Cd2HfSnO6 [R3] (-1.5% biaxial strain in the (0001) plane) was studied in DFT (r2SCAN), where its lowest zone-center optical phonon frequency (negative if imaginary) equals 88.05 1/cm, its mean clamped-ion dielectric constant equals 4.402, its directionally averaged long-wavelength refractive index equals 2.098 and its signed birefringence (nε − nω) equals -0.034.